compound; functional; remark; result
tetragonal AuBr(001) grown on orthorhombic P2O5(100); r²SCAN+rVV10 with HSE06 band edges; -; "valence offset (film less substrate) 5.03 eV; conduction offset (film less substrate) -0.0752 eV"
orthorhombic Ni2Si(001)/rhombohedral AlF3(01-12); r²SCAN+rVV10 with HSE06 band edges; this method failed a lab check: a barrier's change between two metals on one substrate; "electron barrier 2.96 eV; hole barrier 7.79 eV"
cubic AlP(100)/hexagonal InN(10-10); r²SCAN+rVV10; -; "work of separation 2.23 J/m²; shortest distance across 1.82 Å; interface dipole 0.678 eV"
cubic GaN(100) grown on cubic NaF(100); r²SCAN+rVV10 with HSE06 band edges; -; "valence offset (film less substrate) 5.37 eV; conduction offset (film less substrate) -0.465 eV"